First-principles data

AgCuP₂S₆ (C2/c) was studied in r2SCAN, where its density equals 3.34 g/cm³. Ca4RuZn (C2/c) was studied in r2SCAN, where its density equals 3.09 g/cm³. copper gallium oxide (CuGaO₂) (Pna2₁) was studied in r2SCAN, where its density equals 5.76 g/cm³. As measured, CuGaO2 (R-3m) has a density of 6.034 g/cm³ (X-ray). Within r2SCAN, ScAu₂Sn (Fm-3m) is found to have a density of 11.8 g/cm³. Within r2SCAN, Sr2Mg4Zn3Al (P-4m2) is found to have a density of 3.35 g/cm³. Cu₄NiGe₂S₇ (C2) was studied in r2SCAN, where its density equals 4.49 g/cm³. Experiment gives it a density of 4.44 g/cm³ (monoclinic, calculated from X-ray cell). La12MgCo6 (Im-3) was studied in r2SCAN, where its density equals 6.32 g/cm³. InNbF₆ (R-3) was studied in r2SCAN, where its density equals 3.53 g/cm³. Ba2Sr8Ir (C2/m) was studied in r2SCAN, where its density equals 3.22 g/cm³. Within r2SCAN, BaVSe2S (Amm2) is found to have a density of 5.12 g/cm³. Hf₃Rh₄In (R-3m) was studied in r2SCAN (remark: elastically unstable), where its density equals 12.9 g/cm³. Ni2CuSn (Fm-3m) was studied in r2SCAN, where its density equals 9.61 g/cm³. Within r2SCAN, Mn₃Co₄Ge₆ (Cmm2) is found to have a density of 8.06 g/cm³. Within r2SCAN, Ca₄IrBi (C2/c) is found to have a density of 5.05 g/cm³. Ti3GeO7 (P21/m) was studied in r²SCAN+U, where its density equals 4.19 g/cm³. cesium zinc phosphate (CsZnPO₄) (Pnma) was studied in r2SCAN, where its density equals 4.12 g/cm³. Within r²SCAN+rVV10, FrCeTe2 (R-3m) is found to have a density of 5.96 g/cm³ and a formation energy with spin-orbit coupling of -1.635 eV/atom. Within r2SCAN, Gd₃SnO (Pm-3m) is found to have a density of 8.90 g/cm³. Within r2SCAN, Zr4ON (I41md) is found to have a density of 6.81 g/cm³. Within r²SCAN+rVV10, FeAuTe4 (C2/m) is found to have a density of 8.29 g/cm³. Within r²SCAN+U, Sr₂MnF₆ (P4₂/mnm) is found to have a density of 3.71 g/cm³. Bi₆Cr₂O₁₅ (Ccc2) was studied in r2SCAN, where its density equals 7.22 g/cm³. SrAg2GeO4 (I222) was studied in r2SCAN (remark: elastically unstable), where its density equals 6.22 g/cm³. Th₃Co₃Sb₄ (I-43d) was studied in r2SCAN, where its density equals 10.1 g/cm³.